compound, space group, theory, density of states N(E) averaged over approximately EF ± 0.4 eV [states/eV per atom]
trigonal SnHfS2Te2, "P3m1, No. 156", DFT-LDA, 0.303